DFT results

Task: estimate the r2SCAN+D4 result for C4H12Br4CuN2 (space group C2/c, no. 15) (at 12 gigapascals).
Answer: computed energy band gap 0.60 eV

Q: What does PBEsol give for PdAuIn (space group I4mm, no. 107) (uniaxial [001] strain of -2.25%)?
A: The computed energy band gap is 0.00 eV.

Task: estimate the MS-PBEl result for carbon diselenide (space group Pa-3, no. 205) (at 1.5 gigapascals).
Answer: computed energy band gap 2.29 eV

Task: estimate the r²SCAN result for Pb4SnSe5 (space group R-3m, no. 166).
Answer: computed energy band gap 0.42 eV